Computed values

Formula; System; Theory; Remark; Initial-state O 1s binding-energy shift (relative to its element's mean in the defect-free film) [eV]; Initial-state O 1s binding-energy shift (relative to the same atom without the defect) [eV]
amorphous InGaZnO4; "O atom (bonded to 2 In and 1 Ga; 1.41 Å from the defect) at an O vacancy holding two H (charge +2; as one H on metal and a hydroxyl; the missing O was bonded to 3 In; nearest metals In at 2.0 Å, In at 2.1 Å, In at 2.3 Å, Zn at 3.1 Å and In at 3.2 Å)"; DFT (r2SCAN); "not checked against measurements; a learned potential made the glass; without the cell's charged background, about 0.2 eV higher per unit of positive charge; with the core hole its sign may differ"; 0.18; 0.38